Calculated properties

| Compound | Method | Remark | Result |
|---|---|---|---|
| a single Mg adatom at an A step (with a square microfacet) of Ti(0001) | transition-state theory on RPBE with PBEsol's prefactor | the same calculation in r2SCAN+rVV10 missed its lab check on barriers; the prefactor is assumed, and may be tenfold off | rate per path of descending the step by exchange (25 °C) 0.0045 s⁻¹; rate per path of descending the step by exchange (100 °C) 4.4 s⁻¹; rate per path of descending the step by exchange (250 °C) 11000 s⁻¹; rate per path of descending the step by exchange (400 °C) 860000 s⁻¹ |
| single Ni atom adsorbed at the B step edge (triangular microfacet) of Au(111) | transition-state theory on r2SCAN+rVV10 | this method missed its lab check on barriers; the adatom is metastable, as it's lower once it enters or rearranges the surface; the prefactor is assumed, and may be tenfold off | rate per path of descending the step by exchange (25 °C) 2.5e+10 s⁻¹; rate per path of descending the step by exchange (100 °C) 5.8e+10 s⁻¹ |
| single Hf atom adsorbed at a close-packed step of Cu(100) | transition-state theory on r2SCAN+rVV10 | this method missed its lab check on barriers; the adatom is metastable, as it's lower once it enters or rearranges the surface; the prefactor is assumed, and may be tenfold off | rate per path of descending the step by exchange (25 °C) 7.8e+07 s⁻¹; rate per path of descending the step by exchange (100 °C) 5.8e+08 s⁻¹; rate per path of descending the step by exchange (250 °C) 5.8e+09 s⁻¹; rate per path of descending the step by exchange (400 °C) 2.1e+10 s⁻¹ |
| single Al atom adsorbed at the B step edge (triangular microfacet) of Zn(0001) | transition-state theory on r2SCAN+rVV10 | this method missed its lab check on barriers; the adatom is metastable, as it's lower once it enters or rearranges the surface; the prefactor is assumed, and may be tenfold off; only a scale, as the barrier is under 3 kT | rate per path of descending the step by exchange (25 °C) 3.9e+12 s⁻¹; rate per path of descending the step by exchange (100 °C) 3.9e+12 s⁻¹; rate per path of descending the step by exchange (250 °C) 3.9e+12 s⁻¹; rate per path of descending the step by exchange (400 °C) 3.9e+12 s⁻¹ |